clean RuAl(110), C atom (bonded to 2 Ru and 2 Al of the surface) of reacted CF (split into C (on Al and Ru) and F (on Al and Ru)), 1.00 nm⁻² coverage | r2SCAN+rVV10 (remark: other products may be lower) | C–Ru bond length to the surface: 1.85 Å | C–Al bond length to the surface: 2.36 Å | height along the surface normal, measured from the adsorbate-free slab's topmost heavy atom: 1.1 Å